compound & case & method & remark & result \\
\hline
the reaction B2* → 2 B* on Si-terminated CoSi2(111) & - & RPBE//rev-vdW-DF2 & not checked against measurements & surface reaction energy ΔE, each adsorbate in its own cell 0.56 eV \\
bare Cu(110) & etch step HBr(g) → Br (on 2 Cu) + H (on 3 Cu) (HBr breaking its H-Br bond), 1.08 nm² cell & rev-vdW-DF2//r2SCAN+rVV10 & not checked against measurements & reaction energy from the separated reactants to the product -1.71 eV \\
elementary step CHCCHCHCHO* + O* → CHCCHCHCO* + OH* on Mo(110) & - & RPBE//rev-vdW-DF2 & not checked against measurements & surface reaction energy ΔE, each adsorbate in its own cell 0.50 eV \\
bare TiN(100) & reaction [C6H6N]* + HfCl4 → Cl* + [C6H6N]HfCl3 at a full inhibitor layer of aniline (bound by aniline → C6H6N* + ½ H2; 4.5 per nm²), 1.78 nm² cell & optB88-vdW//r2SCAN+rVV10 & not checked against measurements; in the adsorbed product the ligand only bridges to the surface; other bonds change too & ΔE, separated reactants → adsorbed products 0.48 eV \\